First-principles data

- HfTi2Ni2(112) slab [C2/m, monoclinic], NSP calculation: r2SCAN surface energy per unit area 1.95 J/m²